ωB97X-D3(BJ) run on reaction of HfI4 with SiHCl3 to form Hf(SiCl3)I3 and HI in the gas phase (remark: an atom bridges the metal and another atom in the product) finished: newly formed Hf–Si bond distance in product 1 = 2.63 Å, Mayer bond order (MBO) of the newly formed Hf–Si bond in the first product = 0.79, Hf Hirshfeld charge (first product) = 0.35 e